Computed values

Compound & Space group & Case & Theory & Remark & Result \\
\hline
Sc2SnP & R-3m & - & mBEEF & - & E$_{form}$ -1.12 eV per atom \\
Ag$_{2}$CuPS$_{4}$ & I-4, No. 82 & - & DD-RSH-CAM & - & computed band-gap energy 2.75 eV \\
PtPdAgMg & Pmmm & - & DFT (PBEsol) & without LO-TO splitting & highest Γ-point phonon frequency 261 cm^-1 \\
Ta$_{4}$TiC$_{2}$N$_{3}$ & P3m1, No. 156 & - & DFT (r2SCAN) & - & density of states within about 0.2 eV of the Fermi energy 0.442 states/eV per atom; electron spin polarization in an energy window around E$_{F}$ 12.91 %; maximum site-projected spin moment 0.403 μ_B \\
Sr$_{2}$IrPtCN & F222, No. 22 & - & MACE-MPA-0 (machine-learned potential) & - & Hill-averaged shear modulus G$_{H}$ 33.06 GPa; E$_{VRH}$ 88.11 GPa; highest zone-center phonon frequency of the computed cell 878.2 cm^-1; Poisson's ratio (Voigt–Reuss–Hill average) 0.332; polycrystalline longitudinal sound velocity 3.999 km s⁻¹; aggregate shear-wave velocity V$_{S}$ 2.004 km s⁻¹ \\
LuWN$_{3}$ & P2$_{1}$/m, No. 11 & - & DFT (LDA) & doubtful: it includes the strain energy of another functional's geometry & E$_{form}$ -1.28 eV per atom \\
CsRbTe2 & Pmc21 & -1% biaxial strain in the (001) plane & DFT (PBEsol) & - & volume 40.0 A^3/atom \\
InGaAl₄As₆ & P3m1 & - & GW (G0W0 from r²SCAN) & - & computed minimum direct band gap 1.562 eV \\